compound & space group & system & functional & remark & result \\
\hline
adsorbed AsH₃ on a fluorinated wz-ZnO (10-10) surface carrying 11.9 F atoms per nm² & - & adsorbed as the whole molecule, 0.75 per square nanometre & r2SCAN+rVV10 & not checked against measurements; the surface is metastable, as it has a lower form & adsorption energy E_ads (negative = exothermic) -0.57 eV \\
bare anatase TiO2(001) & - & etch step CH3F(g) → CH3 (on 1 O) + F (on 1 Ti), with the surface's Ti-O parted (CH3F breaking its C-F bond), 1.28 nm² cell & r2SCAN+rVV10 & the saddle covers only a later part of the step; the surface is metastable, as it has a lower form & Bader charge of the reacting Ti atom at the transition state 2.33 e; Bader charge of the reacting O atom at the transition state -0.92 e; Bader charge of the reacting C atom at the transition state 0.19 e; Bader charge of the reacting F atom at the transition state -0.64 e \\
RuF* -> Ru* + F* on RuAl(110) terminated by both Al and Ru & - & - & optB88-vdW//rev-vdW-DF2 & this method puts whole depositions too far uphill & reaction energy E_rxn, non-interacting separate adsorbates 0.17 eV \\
Rh/β-Mo₂N(001) (single adatom, clean surface) & - & - & RPBE & the same calculation in r2SCAN+rVV10 missed its lab check on barriers & surface migration energy by the hopping mechanism, easiest direction 1.085 eV; Ea for hopping along the second-fastest diffusion direction 1.117 eV \\
Ni & Fm-3m & W on Ni's site at the 1/2⟨110⟩ edge dislocation, Burgers vector 1/2⟨110⟩, line along ⟨112⟩, glide plane (111), one defect per 8.7 Å of line & RPBE & - & nearest-neighbor distance of W at the dislocation core 2.50 Å; Loewdin partial charge of the tungsten atom at the dislocation core -0.09 e; Hirshfeld-projected atomic moment of tungsten at the dislocation core 0.16 Bohr magnetons; distance of the lowest-energy site from the dislocation core centre 4.2 Å; Voronoi excess volume of its most favourable core site before segregation 4.5 % \\
near-interface oxygen vacancy in a-La₂O₃/a-SiO₂ & - & 1.2 Å into the amorphous SiO2 from interface 1, total charge 0, reaction: Si-Si + a free H atom → Si• + H-Si, or a bridge of H & HISS & one path at one site in one model; not checked against measurements & initial-state energy relative to the neutral site and a free H atom -0.02 eV; TS energy vs. the neutral site alone plus a free H atom 0.05 eV; EFS relative to neutral site + free H atom -1.29 eV \\
CF2=CF-CF=CF2 adsorbed on pristine Al(111) & - & coverage 0.91 per nm², reacted: split into 2 × F (on Al) and C4F4 (on Al), 2 C-F bonds opened & r2SCAN+rVV10 & this method missed its lab check; other products may be lower & reaction energy for chemisorption from the gas, with reaction at the surface (negative = exothermic) -5.06 eV \\
Re(C₂H₅)F₅···Al(C₂H₅)₂F product complex formed by gas-phase ligand exchange between ReF₆ and Al(C₂H₅)₃ & - & S = 1/2 & PBE0-D3(BJ)//ωB97X-D3(BJ) & not checked against measurements; strong spin-orbit coupling is left out & 298 K enthalpy referenced to the isolated reactants -216.6 kJ/mol \\
amorphous InGaZnO_x (In/Ga/Zn molar ratio 2/1/3) & - & In atom (bonded to 5 O; 3.85 Å from the defect) at an O vacancy holding one H (charge -1; as H on metal; the missing O was bonded to 1 In and 3 Zn; nearest metals In at 1.6 Å, Zn at 2.0 Å, Zn at 2.0 Å, Zn at 2.2 Å and Zn at 3.1 Å) & LAK on r2SCAN geometries & such values missed their lab check, which had only other elements; a learned potential made the glass; it may ionize in a larger cell; metals trap two of the electrons, and in HSE06 such forms are almost never as stable as charge +1 & ¹¹⁵In quadrupolar coupling constant C_Q 126 MHz \\
4H-SiC & P6₃mc & Si-site Ti complexed with Si-site Be (Ti_Si–Be_Si), first defect on the hexagonal (h) and second on the cubic (k) Si site, net magnetic moment 1 μB when the charge is -1 and 0 μB when it is -2 & hybrid DFT (HSE06) & other motions may carry the capture; the carrier changes its orbital on the way; such barriers missed their lab check, and real ones can be far lower & Eb (Marcus), hole capture, q = -2 0.11 eV \\
clean monoclinic HfO₂(001) surface & - & surface O atom (bonded to 2 Hf, and to Al of the adsorbate; 0.1 Å above the adsorbate-free surface's top heavy atom; O-Hf 1.98 to 2.39 Å, O-adsorbate Al 1.79 Å) beside reacted AlEt3 (split into C4H10Al (on Hf and O) and C2H5 (on Hf)), at a coverage of 0.95/nm² & r2SCAN on r2SCAN+rVV10 geometries & the surface is metastable, as it has a lower form; other products may be lower & Bader effective charge of oxygen in the ground state -1.43 e; net Bader charge of the core-ionized oxygen atom, core-hole charge included -0.84 e \\
amorphous InGaZnO_x (In/Ga/Zn molar ratio 1/1/2) & - & O atom (of a hydroxyl; neighbours Zn at 2.04 Å (which has 4 O), Zn at 2.07 Å (4 O), In at 2.36 Å (5 O); H at 0.966 Å; 0.97 Å from the defect) at an O vacancy holding two H (charge +2; as one H on metal and a hydroxyl; the missing O was bonded to 1 In, 1 Ga and 2 Zn; nearest metals Zn at 2.0 Å, Zn at 2.0 Å, In at 2.2 Å, Ga at 2.4 Å and Zn at 3.4 Å) & HSE06 ΔSCF on r2SCAN geometries & a learned potential made the glass; without the cell's charged background, about 0.2 eV higher per unit of positive charge & O 1s XPS binding energy shift vs. the mean over O atoms in the defect-free film 1.94 eV \\